compound; symmetry; functional; formation energy per atom [eV per atom]
Ba3Sr3Zn2CdSn3; Imm2; r2SCAN+D3(BJ); -0.56